Compound; System; Functional; Remark; Stable charge state with the Fermi level at the VBM of orthorhombic Hf₀.₅Zr₀.₅O₂ [e]; Equilibrium defect charge state for EF at the orthorhombic Hf₀.₅Zr₀.₅O₂ CBM [e]
V_O–NH complex near the o-Hf₀.₅Zr₀.₅O₂(100)/a-SiO₂ interface; within orthorhombic-phase Hf₀.₅Zr₀.₅O₂ at a distance of 0.3 Å from interface 1; DFT-HSE06; "one site in one model; shallow levels aren't counted; the passivant doesn't stay bonded at the defect; the defect moves or rebonds away from this site; includes a wider rearrangement of the stack; a more oxidized form may be more stable; its depth differs with its charge"; 6; -1